Simulation summary

formula, symmetry, case, functional, remark, result, experiment
Er₄GaS₂, "Cmcm, orthorhombic", -, "phonons alone in r2SCAN, at 300 K", -, r2SCAN electron mean free path at room temperature 2.9 nm, -
AlSiCN, Pmn21, "temperature: 300, mass of: Al, mass: 54.0", "Boltzmann equation in r2SCAN, with Al's mass set to 54", -, "average lattice thermal conductivity at room temperature (BTE, r2SCAN) with the atomic mass of one element changed 171.04 W m⁻¹ K⁻¹; phonon thermal conductivity κ_ph in the highest-κ direction at room temperature, from the Boltzmann equation with r2SCAN and a modified mass for one element 205.12 W m⁻¹ K⁻¹; lattice thermal conductivity along the least conductive direction at room temperature (BTE, r2SCAN, one element's atomic mass modified) 149.75 W m⁻¹ K⁻¹; κ_L,max/κ_L,min at room temperature (r²SCAN, BTE, mass of one element modified) 1.37; isotopically pure average lattice thermal conductivity at room temperature (r2SCAN, BTE, one element's mass changed) 173.25 W m⁻¹ K⁻¹; average frequency-normalised phonon broadening at room temperature from Boltzmann transport in r2SCAN with a modified mass for one element 0.26 %", -
Pd₅GeSb, "P4/mmm, tetragonal", -, DFT (r2SCAN), -, calculated density 10.62 g/cm³; energy relative to competing phases 17 meV per atom; cohesive energy (E_coh) 4.30 eV atom⁻¹; density of states at the Fermi energy 0.38 per eV per atom, -
Sc₃TiO₆ (10-11) surface, "R-3, rhombohedral", -, DFT (r2SCAN), may be polar, E_surf 1.51 J/m², -
CaZrTi2O7, P-1, -, DFT (r2SCAN), -, heat of formation -3.51 eV atom⁻¹, "CaZrTi2O7 (zirconolite, C2/c): formation enthalpy -3713.8 kJ/mol (298.15 K, oxide melt solution calorimetry)"
TiCu₃Zn, "Cmcm, orthorhombic", -, DFT (r2SCAN), -, heat of formation -0.13 eV atom⁻¹, -
Cs₂TiO₃ (cesium metatitanate), "Cmcm, orthorhombic", -, hybrid DFT (HSE06), -, low-frequency dielectric constant 13.3, -
Hf₄CO (0001) surface, "R-3m, rhombohedral", -, r2SCAN+rVV10, -, E_surf 1.26 J/m², -
rhombohedral dysprosium oxyfluoride, -, -, HSE06+D3, -, heat of formation -4.14 eV atom⁻¹, -
YCu₂ScTe₄, "P2/m, monoclinic", -, r2SCAN+rVV10, -, heat of formation -0.97 eV atom⁻¹, -
NaSi₂P₃, "Cc, monoclinic", -, r2SCAN+rVV10, -, volume per atom 20.2 A^3/atom, -
TaNi4Al3, R-3m, -, DFT (r2SCAN), -, elastic shear modulus 69 GPa; modulus of elasticity in tension 185 GPa, -